According to PBEsol, Al6As5P in Cm, no. 8 has a mean bond length at the As site for 4-fold coordination of 2.456 Å and a mean bond length at the P site for 4-fold coordination of 2.386 Å. At the PBEsol level, PtNi8 in I4/mmm, no. 139 (remark: without LO-TO splitting) shows a highest Γ-point phonon frequency of 283 1/cm. According to LDA, a thin film exposing the (001) face of WPd4 (approx. thickness 8 Å, Pt instead of the outermost Pd) has a work function Φ of 5.66 eV. According to HISS, the (11-20) surface of NaScS2 in R-3m (5.6 Å film) has a theoretical bandgap of 2.91 eV. At the BEEF-vdW level, CoGe in Pnma shows a density of states N(E) averaged over approximately E_F ± 0.2 eV of 0.775 states/eV per atom. At the vdW-DF2 level, a vanadium-for-W substitution in hexagonal WC in P-6m2, no. 187 (1 out of 18) (remark: doubtful: it includes the strain energy of another functional's geometry) shows a substitution energy E_sub of -0.05 eV. At the PBEsol level, Pb substituting for Sn in Ag5Sn in R32 (12.5% Pb) shows a density of states N(E) averaged over approximately E_F ± 0.4 eV of 0.262 states/eV per atom. At the PBEsol level, Cs2CaH4 in I4/mmm shows a mean atomic volume of 22.3 Å3/atom.